Simulation summary

PBE run on face-centered cubic Pd finished: C44 = 66.11 GPa [experiment: C44 = 71.37 GPa (single crystal, 293 K, ultrasonic)]
PBEsol run on wurtzite AsIn (space group P63mc) finished: C44 = 20.94 GPa, Poisson's ratio ν_H in the Hill approximation = 0.301, estimated Vickers hardness (empirical correlation) = 3.839 GPa, longitudinal wave speed c_L in a polycrystal = 4.004 km/s, aggregate shear-wave velocity V_S = 2.135 km/s, θ_D from the mean sound velocity = 233.2 K [experiment: AsIn (F-43m): Poisson's ratio = 0.28 (polycrystal), longitudinal speed of sound = 4.2 km/s, transverse speed of sound = 2.35 km/s, Debye temperature = 262 K; AsIn (sphalerite, F-43m): Vickers hardness = 3.3 GPa]
PET-OMat-S+D3(BJ) (machine-learned potential) run on Ga2In2Se3Te (space group P3m1) finished: C44 = 9.33 GPa
MACE-MPA-0+D3(BJ) (machine-learned potential) run on MgO6Sn2Zn (space group R3) finished: C44 = 51.55 GPa, Poisson's ratio ν_H in the Hill approximation = 0.323, longitudinal wave speed c_L in a polycrystal = 6.333 km/s, aggregate shear-wave velocity V_S = 3.241 km/s, θ_D from the mean sound velocity = 478.2 K
Stillinger-Weber (force field) run on S4SeTeZn6 (space group P3m1) finished: C44 = 27.95 GPa, Poisson's ratio ν_H in the Hill approximation = 0.342, longitudinal wave speed c_L in a polycrystal = 5.665 km/s, aggregate shear-wave velocity V_S = 2.779 km/s, θ_D from the mean sound velocity = 331.5 K
PET-MAD-S 1.6 (machine-learned potential) run on HfMo2N3 (space group P-6m2) finished: C44 = 223.4 GPa, Poisson's ratio ν_H in the Hill approximation = 0.258, longitudinal wave speed c_L in a polycrystal = 6.910 km/s, aggregate shear-wave velocity V_S = 3.949 km/s, θ_D from the mean sound velocity = 594.1 K
SevenNet-0 (machine-learned potential) run on HfO6SnZn2 (space group R3) finished: C44 = 66.97 GPa, Poisson's ratio ν_H in the Hill approximation = 0.325, longitudinal wave speed c_L in a polycrystal = 5.986 km/s, aggregate shear-wave velocity V_S = 3.051 km/s, θ_D from the mean sound velocity = 447.1 K
MACE-MPA-0 (machine-learned potential) run on CHfMoN (space group P3m1) finished: C44 = 85.56 GPa, Poisson's ratio ν_H in the Hill approximation = 0.304, longitudinal wave speed c_L in a polycrystal = 6.052 km/s, aggregate shear-wave velocity V_S = 3.211 km/s, θ_D from the mean sound velocity = 473.8 K
MACE-MPA-0+D3(BJ) (machine-learned potential) run on AsGa2In2Sb3 (space group R3m) finished: C44 = 18.57 GPa, Poisson's ratio ν_H in the Hill approximation = 0.317, estimated Vickers hardness (empirical correlation) = 3.232 GPa, longitudinal wave speed c_L in a polycrystal = 3.790 km/s, aggregate shear-wave velocity V_S = 1.962 km/s, θ_D from the mean sound velocity = 209.9 K
PET-MAD-S 1.6+D3(BJ) (machine-learned potential) run on 1T-Se2Sn finished: C44 = 9.77 GPa, Poisson's ratio ν_H in the Hill approximation = 0.279
MACE-MPA-0 (machine-learned potential) run on MgSe3Zn2 (space group P3m1) finished: C44 = 18.59 GPa, Poisson's ratio ν_H in the Hill approximation = 0.315, longitudinal wave speed c_L in a polycrystal = 4.336 km/s, aggregate shear-wave velocity V_S = 2.253 km/s, θ_D from the mean sound velocity = 257.1 K
MACE-MPA-0+D3(BJ) (machine-learned potential) run on Tl2TaNbO6 (space group P4/mmm) finished: C44 = 77.41 GPa
SevenNet-0 (machine-learned potential) run on InGaN2 (space group P-4m2) finished: C44 = 89.93 GPa, Poisson's ratio ν_H in the Hill approximation = 0.300, estimated Vickers hardness (empirical correlation) = 9.757 GPa, longitudinal wave speed c_L in a polycrystal = 5.961 km/s, aggregate shear-wave velocity V_S = 3.183 km/s, θ_D from the mean sound velocity = 440.9 K
PET-OMAD-S (machine-learned potential) run on AgAl (space group P4/mmm) finished: C44 = 34.97 GPa, Poisson's ratio ν_H in the Hill approximation = 0.351, longitudinal wave speed c_L in a polycrystal = 4.522 km/s, aggregate shear-wave velocity V_S = 2.166 km/s, θ_D from the mean sound velocity = 286.2 K
PET-MAD-S 1.6 (machine-learned potential) run on As2Ga3In3N4 (space group P3m1) finished: C44 = 37.84 GPa
PBEsol run on bcc Mo finished: C44 = 106.1 GPa, Poisson's ratio ν_H in the Hill approximation = 0.305, longitudinal wave speed c_L in a polycrystal = 6.558 km/s, aggregate shear-wave velocity V_S = 3.471 km/s, θ_D from the mean sound velocity = 465.2 K [experiment: C44 = 107 GPa (bcc (A2)), Poisson's ratio = 0.32 (isotropic), longitudinal speed of sound = 6190 m/s (bcc, 293.15 K), transverse speed of sound = 3500 m/s (polycrystal), Debye temperature = 380 K (approximate value)]